Computed values

CuZr4S8 (F-43m)
functional: r2SCAN
formation enthalpy: -1.7 eV atom⁻¹

Li6MgAl2 (R-3m)
functional: r2SCAN
formation enthalpy: -0.1 eV atom⁻¹

orthorhombic perovskite ScAlO3
functional: HSE06
formation enthalpy: -3.4 eV atom⁻¹

Ta2Se (P63/mmc)
functional: r2SCAN+rVV10
formation enthalpy: -0.3 eV atom⁻¹

YRhGe2 (Cmcm)
functional: r2SCAN
formation enthalpy: -0.8 eV atom⁻¹

YInN2 (Pna2_1)
functional: r2SCAN
formation enthalpy: -0.9 eV atom⁻¹

BaMgZn2 (Pnma)
functional: r2SCAN
formation enthalpy: -0.2 eV atom⁻¹

K2NaAlAs2 (Ibam)
functional: r2SCAN+rVV10
formation enthalpy: -0.7 eV atom⁻¹

Na2HgGeTe4 (I-4)
functional: r2SCAN
formation enthalpy: -0.5 eV atom⁻¹

CuIn5S8 (C2)
functional: r2SCAN+rVV10
formation enthalpy: -0.7 eV atom⁻¹

apatite-type Ca5(AsO4)3F
functional: r2SCAN
formation enthalpy: -2.6 eV atom⁻¹

NbVCo (Amm2)
functional: r2SCAN
formation enthalpy: -0.1 eV atom⁻¹

MgGa10O16 (R3m)
functional: r2SCAN
formation enthalpy: -2.1 eV atom⁻¹

MgRhCd (P2_1/c)
functional: r2SCAN
formation enthalpy: -0.3 eV atom⁻¹

Mn5Ni8Sn3 (R-3m)
functional: r2SCAN
formation enthalpy: -0.2 eV atom⁻¹

Na3MoN3 (Cc)
functional: HSE06
formation enthalpy: -0.4 eV atom⁻¹